Computed values

Within r2SCAN+rVV10//rev-vdW-DF2, the reaction CF2O* → CF2* + O* on Ru(0001) (remark: the same calculation in rev-vdW-DF2 missed its lab check) is found to have a transition-state energy relative to the adsorbed reactant of 0.80 eV and an E$_{TS}$ relative to the gas-phase reactant of -0.32 eV.
the reaction NHN* → NH* + N* on Mo(321) was studied in r2SCAN+rVV10//rev-vdW-DF2 (remark: the same calculation in rev-vdW-DF2 missed its lab check), where its transition-state energy relative to the adsorbed reactant equals 0.04 eV.